DFT results

Task: estimate the ωB97X-D3(BJ) result for gaseous TeCl2⁻ (doublet, anion of: tellurium dichloride).
Answer: Hirshfeld charge on the Te atom -0.06 e, Hirshfeld charge on each Cl atom -0.47 e, Hirshfeld spin population on the Te atom 0.87 and Hirshfeld spin population on each Cl atom 0.06

Q: What does ωB97X-D3(BJ) give for gaseous Te(vinyl)Cl⁺ (doublet, cation of: chloro(vinyl)tellurium)?
A: The Hirshfeld charge on the Te atom is 0.73 e, the Hirshfeld charge on the vinyl ligand is 0.21 e, the Hirshfeld charge on the Cl atom is 0.06 e, the Hirshfeld spin population on the Te atom is 0.70, the Hirshfeld spin population on the vinyl ligand is 0.20 and the Hirshfeld spin population on the Cl atom is 0.10.